DFT results

Q: What does r2SCAN ΔSCF give for the metal atom (of those within 4 Å) whose 1s level changes most at an O vacancy (charge +2) in low-density non-crystalline InGaZnO₄ (mass density 5.53 g/cm³) (remark: not checked against measurements; a learned potential made the glass; without the cell's charged background, about 0.2 eV higher per unit of positive charge; some sites include a lasting rearrangement of the glass)?
A: The Zn 2p XPS binding-energy shift from the element's average in the defect-free film (mean over 9 Zn-occupied sites) is 0.72 eV, the minimum Zn 2p core-level binding-energy shift over 9 Zn sites (relative to the Zn mean in the defect-free film) is -0.22 eV, the XPS binding-energy shift of Zn 2p from the zinc average in the defect-free film (highest value among 9 sites where the probed atom is Zn) is 1.13 eV and the Zn 2p core-level shift (CLS) averaged over the 6 sites with 3 O as bonded neighbours and referenced to the mean Zn binding energy in the defect-free film is 0.91 eV.

Q: What does r2SCAN meta-GGA give for a Zn atom (bonded to 4 O; 2.39 Å from the defect) at interstitial H (charge +1; as a hydroxyl; nearest metals Zn at 2.4 Å, Zn at 2.5 Å, Zn at 2.6 Å, Zn at 2.6 Å and Ga at 2.8 Å) in amorphous Ga-Zn-O with Ga:Zn = 1:5 (remark: not checked against measurements; a learned potential made the glass; without the cell's charged background, about 0.2 eV higher per unit of positive charge; with the core hole its sign may differ)?
A: The ΔEB(Zn 1s, initial state) with respect to the pristine-film Zn average is -0.02 eV and the initial-state Zn 1s core-level shift (CLS) from the same atom's binding energy in the pristine structure is 0.16 eV.

Q: What does r2SCAN meta-GGA give for a Zn atom (bonded to 4 O; to 5 O without the defect; 2.23 Å from the defect) at an O vacancy with one H 4.4 Å away (charge -1; as H on metal; the missing O was bonded to 2 In and 2 Zn; the metals nearest to the vacant site are In at 1.8 Å, In at 2.0 Å, Zn at 2.2 Å, Zn at 3.2 Å and In at 3.5 Å) in amorphous In-Zn oxide (In:Zn = 2:1) (remark: not checked against measurements; a learned potential made the glass; the structure isn't a minimum in HSE06; it may ionize in a larger cell; metals trap two of the electrons, and in HSE06 such forms are almost never as stable as charge +1; without the cell's charged background, about 0.2 eV higher per unit of positive charge; with the core hole its sign may differ)?
A: The ΔEB(Zn 1s, initial state) with respect to the pristine-film Zn average is 0.44 eV and the initial-state Zn 1s core-level shift (CLS) from the same atom's binding energy in the pristine structure is 0.63 eV.

Q: What does HISS give for N on O's site next to a vacancy of O in bixbyite In2O3 in Ia-3 (net spin 0 μB at charge +3 and 1 μB at charge +2, in a metastable form at charge +2) (remark: one charge is never the lowest (negative U); the pair isn't bound at some charges; the host also self-traps holes; such values missed their lab check)?
A: The vertical emission energy for radiative capture of a hole by the defect in charge state +2 is 2.34 eV.

Q: What does r2SCAN+rVV10 give for the band of the in-plane vibration of H bonded to three Ru (the higher in wavenumber of 2 such; one mode per cell) at the reacting site after the step N2H4 → NHNH2* + H* (N2H4 dissociates at a bond to H) on bare Ru(0001) (1.0 nm² cell) (remark: not checked against measurements; the product may have lower forms)?
A: The IR intensity per cell from the dynamic dipole normal to the surface is 0.1 km/mol.

Q: What does r2SCAN meta-GGA give for the polar Pca2₁ phase of ZrO₂ with 6.25 cat.% Mg and 6.25 cat.% Mo (stress-free, one quasi-random Zr28Mg2Mo2O64 cell) (remark: not checked against measurements)?
A: The B_VRH is 157 GPa and the modulus of rigidity (Hill average) is 91 GPa.

Task: estimate the PBE0-D3(BJ)/SMD//B3LYP-D4 result for the aqueous cleavage of the Al-P bond of AlCl2(H2O)-PH2 (a cluster model of AlP) by HBr (3 further explicit waters, etchant at 1 mol/L, its parts already together, a path on which the metal first binds the new group) (remark: this method missed its lab check; includes the metal's uptake of water; the metal may hold too few waters).
Answer: reactant-complex free energy at 25 °C, referenced to the free reactants 0.4 kJ/mol, free energy of activation for step 1 (hydrogen transfer) relative to the separate reactants at 25 °C 15.5 kJ/mol, relative free energy of intermediate 1 from the separated reactants, bond intact and no new group except water on the metal, 25 °C -78.4 kJ/mol, ΔG‡(TS2) with respect to the separated reactants for Al–Br bond formation at 25 °C -35.2 kJ/mol, relative Gibbs energy ΔG of INT2 (bond uncleaved, incoming non-water group bound to the metal, 25 °C, separated reactants as zero) -52.3 kJ/mol and ΔG(TS3, Al–P cleavage) vs. separated reactants at 25 °C -44.6 kJ/mol

Q: What does HSE06 hybrid DFT give for a pair made of Al substituting for Hf and Sc substituting for Hf (AlHf–ScHf) in monoclinic HfO₂ (charge -1, spin 1/2, about C1 symmetry, nucleus: Hf with 7 O at 2.04 to 2.25 Å, 6.7 Å from the atom with the most spin) (remark: this charge is never the stable one; the isotropic part lacks core polarization)?
A: The principal component of A(¹⁷⁷Hf) with the smallest absolute value is 1.15 MHz, the ¹⁷⁷Hf principal hyperfine coupling constant (middle by magnitude) is 1.17 MHz and the ¹⁷⁷Hf principal hyperfine coupling constant (largest in magnitude) is 1.66 MHz.

Q: What does LC-ωPBE-D3(BJ)/SMD//B3LYP-D4 give for hydrolysis of the Ge–O bond in the GeO₂ cluster model Ge(OGeH₃)₂(OH)-OGeH₃ by H2O in aqueous solution (3 further explicit waters, in pure water, an alternative to the lowest path found, associative path) (remark: this method missed its lab check)?
A: The free energy of activation ΔG_act (25 °C, max. rise from reactants or any prior minimum) is 68.7 kJ/mol.

Q: What does DD-r2SCAN give for S on Si's site next to Te on Si's site in diamond cubic Si in Fd-3m (net spin 0 μB at charge +2 and 1 μB at charge +1) (remark: such values missed their lab check)?
A: The photon energy of vertical emission on electron capture at charge +2, if radiative is 0.38 eV, the vertical photoionisation energy for electron release from charge state +1 is 0.44 eV, the vertical emission energy for radiative capture of a hole by the defect in charge state +1 is 0.71 eV and the vertical optical ionization energy, hole to the valence band, initial charge state +2 is 0.76 eV.

Q: What does HSE06-D3(BJ)//r2SCAN+rVV10 give for the reaction CH3* + H* → CH4(g) (recombinative desorption) at facing atoms of two dimer rows (Si-CH3 and Ge-H) on otherwise hydrogen-terminated Si(001)-2×1 surface (2.36 nm² cell) (remark: r2SCAN+rVV10 missed its lab check on barriers)?
A: The reaction barrier is 2.80 eV and the reverse activation barrier Ea,r with respect to the adsorbed products is 1.10 eV.

Task: estimate the LDA on r2SCAN+rVV10 geometries result for a slab model of the monoclinic ZrO₂ (001) surface (P21/c, free-standing, 6 cation layers) (2×1 cell, bare, doped with 1 Ge for Zr per 54 Å² cell, dopants in the middle layers) (remark: not checked against measurements; the doped film is only metastable).
Answer: ΔE_sol(Ge) (rutile GeO₂ in, monoclinic ZrO₂ out) 0.699 eV per Ge and absolute difference in vacuum-level step between the doped and undoped films 0.14 eV

Task: estimate the r2SCAN on HSE06 geometries result for a pair made of Cl substituting for O and N substituting for O (ClO–NO) in monoclinic Ga₂O₃ (charge +1, spin 1/2, on the O site with 3 Ga at a mean 1.91 Å and the O site with 3 Ga at a mean 1.87 Å, about C1 symmetry, nucleus: O with 3 Ga at 1.80 to 1.95 Å, 2.97 Å from the atom with the most spin).
Answer: ¹⁷O NQCC 6.18 MHz and ∫(ρ↑ − ρ↓) dV over the atom's Voronoi cell 0.023 electrons

Task: estimate the PBEsol on HSE06 geometries result for a pair made of Cl substituting for O and Si substituting for Zr (ClO–SiZr) in monoclinic ZrO₂ (charge 0, spin 1/2, on the O site with 3 Zr at a mean 2.09 Å, about C1 symmetry, nucleus: Zr with 7 O at 2.05 to 2.32 Å, 5.65 Å from the atom with the most spin) (remark: hardly checked against measurements for such a metal; this charge is never the stable one; the orbital term is left out, and may be large; the isotropic part lacks core polarization).
Answer: ⁹¹Zr anisotropic hyperfine coupling constant b (A∥ = a + 2b) 0.60 MHz

Q: What does ωB97M-V/SMD//B3LYP-D4 give for cleavage of the Ge-Ge linkage in the Ge cluster model Ge(GeH₃)₂(OH)-GeH₃ by aqueous F⁻ together with NH₄⁺ (3 further explicit waters, etchant at 1 mol/L, its parts already together, direct path with no adduct) (remark: this method missed its lab check; no saddle was found, so a constrained structure stands in for it)?
A: The G_rel of the first TS (Ge-F forming, Ge-Ge breaking) at 25 °C, referenced to the free reactants is 112.6 kJ/mol.

Q: What does HSE06 hybrid DFT give for Zr substituting for Cd (ZrCd) in zinc-blende CdTe (net spin 0 μB at charge +2 and 1 μB at charge +1) (remark: such energies were too low in their lab check)?
A: The photon energy of vertical emission on electron capture at charge +2, if radiative is 0.41 eV, the vertical photoionisation energy for electron release from charge state +1 is 0.91 eV, the vertical emission energy for radiative capture of a hole by the defect in charge state +1 is 0.60 eV and the vertical optical ionization energy, hole to the valence band, initial charge state +2 is 1.10 eV.